Q: What does r2SCAN+SOC give for Pd4Co5 in I4/mmm (FM state)?
A: The calculated E_gap is 0.00 eV.